Calculated properties

Ca6Sn2NS [Fm-3m] | MS-B86bl | density of states within about 0.4 eV of the Fermi level: 0.476 states/eV per atom
Nb2Sb12Te21 [P1, No. 1], close pair | DFT (r2SCAN) | net spin moment of the cell: 2 μB | largest spin moment on one atom: 0.832 μB
Rh4SiP [R-3m, No. 166], Se on the P site, 1 in 4 | DFT (PBEsol) | substitution energy: 1.78 eV
ScInSe2 (11-20) [R3m, No. 160], 5.7 Å film | MVS | ionization potential: 5.05 eV
InGaAlSb3 [Cm, No. 8], neutral Sb monovacancy (next to 1 Al, 1 Ga and 2 In), 36-atom cell, from the pure elements | SCAN+rVV10 (remark: doubtful: it includes the strain energy of another functional's geometry) | defect formation energy: 2.59 eV
ZrNbZn6 [P4/mmm, No. 123], neutral Zn monovacancy (next to 4 Nb and 8 Zn), 32-atom cell | DFT (PBEsol) | density of states within about 0.4 eV of the Fermi level: 0.600 states/eV per atom
IrNi4 [I4/m, No. 87] | PET-OMat-S (machine-learned potential) | elastic constant C44: 136.8 GPa | Poisson's ratio (Hill average): 0.306 | longitudinal speed of sound in a polycrystal: 5.362 km/s | transverse speed of sound in a polycrystal: 2.832 km/s | elastic Debye temperature: 416.6 K
D019 Ti3Sn [P63/mmc], (10-10) surface, 15.2 Å film | rev-vdW-DF2 | work function: 4.44 eV
BSi2P [I-42d, No. 122] | SevenNet-l3i5 (machine-learned potential) | lowest optical phonon at the zone centre (negative if imaginary): 167.8 cm⁻¹
stannite Cu2ZnGeSe4 [I-42m], Fe substituting for Cu, 1 in 8 | hybrid DFT (HSE06) (remark: doubtful: it includes the strain energy of another functional's geometry) | substitution energy: 0.35 eV
Rb2HgC4N4 [I41/amd], neutral O interstitial, 44-atom cell | DD-r2SCANH | calculated gap between filled and empty levels: 7.628 eV | net spin moment of the cell: 2 μB | largest spin moment on one atom: 1.924 μB
Nb2W5Mo5 [C2/m, No. 12], Re on the W site (next to 3 Mo, 2 Nb and 3 W), 20% Re | DFT (r2SCAN) | lattice constant a: 9.527 Å | lattice constant b: 4.487 Å | lattice constant c: 9.515 Å | mean distance from the doped site to its 8 nearest neighbours: 2.739 Å | change in volume per atom: -0.599 %
CrAsS4 [C2/m, No. 12] | SevenNet-0 (machine-learned potential) (remark: doubtful: it includes the strain energy of another functional's geometry) | energy of formation: -0.26 eV per atom
YbPd2Si, (010) film, about 10 Å thick, with Au for the outermost Pd | DFT (r2SCAN) | work function: 4.41 eV
Ti4Mo [P21/m], (010) surface, 4.4 Å film | rev-vdW-DF2 | calculated band gap: 0.00 eV
Hf2NiZnN [P4/nmm, No. 129] | SevenNet-0 (machine-learned potential) | volume: 13.8 Å³ per atom
Ca2Pt2In [C2/c, No. 15] | hybrid DFT (HSE06) | energy of formation: -0.97 eV per atom
Ni2AuAgSn4 (010) [C2/m, No. 12], 4.1 Å film | DFT (r2SCAN) (remark: doubtful) | density of states within about 0.2 eV of the Fermi level: 0.517 states/eV per atom
Sr3VN3 [Cmcm, No. 63], neutral vanadium monovacancy, 28-atom cell | r2SCAN+rVV10 | calculated gap between filled and empty levels: 0.169 eV
Ca3RhCu [Pmmn, No. 59] | DFT (r2SCAN) | lattice constant a: 4.194 Å | lattice constant b: 9.233 Å | lattice constant c: 6.552 Å | density: 3.753 g/cm³ | mean distance to the nearest neighbour: 2.752 Å | shortest distance between two atoms: 2.457 Å
Cd2SnGeP4 [I-4, No. 82], Pb on the Sn site, 1 in 4 | hybrid DFT (HSE06) | calculated widest gap near the Fermi level: 1.227 eV | calculated gap between filled and empty levels: 1.227 eV
Na2CdSnO4 [P2/m, No. 10] | hybrid DFT (HSE06) | calculated widest gap near the Fermi level: 2.808 eV | calculated gap between filled and empty levels: 2.808 eV
RhTaO4 [P2/c, No. 13] | HSE12s | calculated smallest direct gap: 2.984 eV
Zn7Se2Te5 [Cm], Cl substituting for Te (site 5 of 5), 1 in 15 | r2SCAN+D4 | substitution energy: 0.89 eV